Computed values

When copper cobalt tin selenide (Cu$_{2}$CoSnSe$_{4}$) (space group I$\bar{4}$) is calculated with r²SCAN, the magnetization M is 0.00 μB/atom.
We ran r²SCAN on scandium bismuth phosphide (Sc$_{2}$BiP) (space group R$\bar{3}$m) and found that its CIELAB lightness L* is 71, its a* (CIELAB colour) is 0.00, its CIELAB b* is -6 and its metric chroma C*$_{ab}$ is 6.
When RbLaMnWO$_{6}$ (space group P2$_{1}$) is calculated with HSE, the theoretical energy gap is 3.21 eV.
We ran r²SCAN on the V-Pd-Ga compound V$_{2}$Pd$_{9}$Ga (space group P4/mmm) and found that its V 3d orbital occupancy per atom is 3.6, its E$_{F}$-referenced center of mass of the occupied V 3d partial DOS is -2.05 eV, its Pd 4d orbital occupancy per atom is 9.3, its E$_{F}$-referenced center of mass of the occupied Pd 4d partial DOS is -3.03 eV, its Ga 4s orbital occupancy per atom is 1.3 and its E$_{F}$-referenced center of mass of the occupied Ga 4s partial DOS is -6.40 eV.